crystal  space group  functional  colour CIELAB (L*)  colour CIELAB (a*)  colour CIELAB (b*)  colour CIELAB (C*)
Zr3Pd2Zn9  Immm  DFT (r2SCAN)  79  -2  8  9
Pd8InGa2  C2/m  DFT (r2SCAN)  81  0.00  4  4
CrIr  Cmmm  DFT (r2SCAN)  81  0.00  -5  5
HfCoSi3  Cmmm  DFT (r2SCAN)  75  0.00  1  1
KMo3Se3  P63/m  DFT (r2SCAN)  68  -1  -4  4
La2Zn4Ga3Al  P-4m2  DFT (r2SCAN)  80  0.00  1  1
LaMgB12  P4/mmm  DFT (r2SCAN)  59  -6  -10  12
TmAu2  I4/mmm  DFT (r2SCAN)  80  -8  17  19
Ba5Ga2Al3Pb  P-6m2  DFT (r2SCAN)  76  2  2  3
La2Ni3As  Fmmm  DFT (r2SCAN)  79  1  4  5
La3Ni2PtSn3  P-62m  DFT (r2SCAN)  78  2  -2  2
CaCu4In  F-43m  DFT (r2SCAN)  84  0.00  2  2